Calculated properties

Formula & Space group & Case & Method & Remark & Result \\
\hline
Tl2CaF4 & I4/mmm & - & HSEsol & - & calculated band gap 4.88 eV \\
ordered SrZnInAl1.5Ga0.5 & C2 & - & PET-OMat-S (machine-learned potential) & without LO-TO splitting & highest zone-center phonon frequency 302 cm⁻¹ \\
HfPdAgAl & F-43m & pressure: 10 GPa & DFT-PBEsol & - & volume 15.7 Å³ per atom \\
CuHg2BS4 & I-4 & under uniaxial strain of +1.5% in the [100] direction & DFT-r2SCAN & - & lowest optical phonon at the zone centre (negative if imaginary) 34.10 cm⁻¹ \\
Si13C & I-4m2 & using the Ge13C cell parameters & DFT-r2SCAN & without LO-TO splitting & highest zone-center phonon frequency 514 cm⁻¹ \\
In4NP3 & R3m & +3% (0001) biaxial strain, out-of-plane dimension fixed & r2SCAN+SOC & doubtful: the average over energy may be far from the value at the Fermi level itself, and can even change the other way & density of states within about 0.2 eV of the Fermi level 0.043 states/eV per atom \\
MgMoN2 & P63/mmc & strained +2.25% in shear between [0001] and [11-20] & SevenNet-0 (machine-learned potential) & - & energy relative to the unstrained cell 1.436 meV/atom; shear stress 2.062 GPa \\
SrP6 & Fddd & - & DFT-HSE06 & - & calculated band gap 0.00 eV \\
Mg3GeS4 & I-42m & on the lattice of Mg3GeSe4 & DFT-PBEsol & - & lowest optical phonon at the zone centre (negative if imaginary) 107.0 cm⁻¹; mean electronic relative permittivity 5.209; long-wavelength refractive index (mean over directions) 2.282; birefringence (extraordinary less ordinary index) -0.039 \\
NiSn & P213 & - & r2SCAN+SOC & - & calculated band gap 0.00 eV \\
InGa3Al4As8 & R3m & - & DFT-r2SCAN & - & volume 23.5 Å³ per atom \\
AgSc4Zr & P4/mmm & using the MgSc4Zr cell parameters & optB88-vdW & - & calculated band gap 0.00 eV \\
Ba2CdO3 & Immm & - & DFT-r2SCAN & - & mean electron effective mass 0.38 electron masses \\
Pt3Ag2Cu & P-3m1 & +2% uniaxial strain along [11-20], other dimensions held & DFT-r2SCAN & - & lowest optical phonon at the zone centre (negative if imaginary) 31.28 cm⁻¹ \\
TiCuAl2 & R3m & - & DFT-PBEsol & - & volume 14.7 Å³ per atom \\
ordered BeZn0.5Cd0.5Se2 & Pm & - & TASK & - & mean electron effective mass 0.25 electron masses \\